Simulation summary

formula & case & method & remark & core-level In 3d binding-energy shift (relative to its element's mean in the defect-free film) [eV] \\
\hline
a-In-Ga-O (cation ratio In:Ga = 2:1) & In atom (neighbours O at 2.10, 2.14, 2.16, 2.16, 2.18 and 2.24 Å; nearest metal Ga at 3.07 Å), quenched sample no. 3, free of defects & r2SCAN ΔSCF & not checked against measurements; a learned potential made the glass & -0.36 \\